Computed values

| compound | symmetry | case | method | remark | substitution energy E_sub [eV] |
|---|---|---|---|---|---|
| Ga3PAs2 | P3m1 | N_{P} defect, 1 in 4 | PET-OMat-S+D3(BJ) (machine-learned potential) | - | 1.04 |
| CaHfAs2 | R-3m | Sc_{Hf} defect, under -0.5% of biaxial strain in the (0001) plane ({111} on the underlying cubic axes), 1 in 7 | PET-OMAD-S (machine-learned potential) | - | -0.22 |
| ThSiS | I4/mmm | P_{S} defect, 1 in 10 | r2SCAN meta-GGA | - | 1.68 |
| Li2Mg | Cmcm | Cd_{Mg} defect, 1 in 12 | DFT (PBEsol) | doubtful: it includes the strain energy of another functional's geometry | -0.55 |
| SnSiO4 | P-42_1m | Ge_{Sn} defect, 1 in 4 | DFT (PBEsol) | - | -0.19 |
| Ti2TaWN4 | P3m1 | B_{N} defect (next to 3 Ti and 3 W), 1 in 16 | DFT (PBEsol) | - | 1.98 |
| beta-TaNO | P2_1/c | P_{O} defect, 1 in 8 | r2SCAN meta-GGA | - | 8.08 |
| AuCdSn2 | P-3m1 | Mg_{Cd} defect, 1 in 9 | PBE+D3(BJ) | doubtful: it includes the strain energy of another functional's geometry | -0.55 |
| Ta2Se | P4/nmm | Ti substituting for Ta (8-fold site), 1 in 16 | r2SCAN+D3(BJ) | - | -1.22 |
| InGaAl2O6 | Cm | Ge_{Al} defect (6-fold site), 1 in 6 | DFT (PBEsol) | - | 4.83 |
| SnGeSeTe | R3m | Br_{Te} defect, 1 in 7 | RPBE | doubtful: it includes the strain energy of another functional's geometry | 0.06 |
| Pt3CuAl4 | R3 | Ge_{Al} defect (next to 1 Cu and 6 Pt), 1 in 16 | DFT (PBEsol) | - | 1.65 |